First-principles data

hydroxylated (0001) surface of hexagonal La₂O₃ with 10.0 OH groups per nm², surface O atom (bonded to H and 2 La, and to Ta of the adsorbate; donating an H bond to O; 0.1 Å below the adsorbate-free surface's top heavy atom) beside the adsorbed product of the step O-H* + O-Ta(NMe2)4* → (O)2Ta(NMe2)3* + HNMe2 (earlier: Ta(NMe2)5 binds at O-H and loses NMe2 as HNMe2), coverage 0.83 per nm²
functional: r2SCAN ΔSCF on r2SCAN+rVV10 geometries
remark: its lab check passed, but had no case like this; one of several forms of this termination; the surface is metastable, as it has a lower form; the substrate's O line converged slowly; the product may have lower forms
O 1s XPS shift due to initial-state effects, measured from the substrate's own peak: 1.45 eV